DFT results

Compound  System  Method  Remark  out-of-plane E-field in the film (negative if depolarizing) [MV/cm]
a shorted capacitor of polar (Pca21) Hf0.5Zr0.5O2 (001) between Mo(110) electrodes  8 cation planes thick, ordered alloy, bcc Mo strained to fit the film, abrupt single-domain model, polarization counted from cubic fluorite, with Ta in place of all the outermost cations and 1/2 O added for each outermost cation at its top interface, polarized away from the top interface  RPBE on r2SCAN+rVV10 geometries  not checked against measurements  -3.3
(001)-oriented polar orthorhombic Hf0.5Zr0.5O2 (space group Pca2_1) between short-circuited titanium-terminated TiN(111) electrodes  8 cation planes thick, ordered alloy, rock-salt TiN strained to fit the film, abrupt single-domain model, polarization counted from cubic fluorite, with 1 O removed for each outermost cation at its top interface, polarized away from the top interface  PBEsol on r2SCAN+rVV10 geometries  not checked against measurements; the film became distorted at an interface  -3.5
short-circuited TiN(111)/wz-Al0.67Sc0.33N(0001)/TiN(111) heterostructure with each electrode terminated by its Ti plane  8 cation planes thick, ordered alloy with zigzag chains of the rarer cation, rock-salt TiN strained to fit the film, single domain, with Si in place of all the outermost cations at its top interface, polarized away from the top interface  RPBE on r2SCAN+rVV10 geometries  not checked against measurements; the electrode is strained by up to 5.6%; an interface reacted; carriers spilled into the film in r2SCAN+rVV10, so barriers and fields reflect a pinned band edge, not the interface  12.4
zero-bias MIM junction of FE Hf0.5Zr0.5O2(001) (Pca2_1) with W(110) on both sides  8 cation planes thick, ordered alloy, bcc W strained to fit the film, abrupt single-domain model, polarization counted from cubic fluorite, with 1/2 O removed and 1/2 F added for each outermost cation at its top interface, polarized away from the top interface  PBEsol on r2SCAN+rVV10 geometries  not checked against measurements  3.7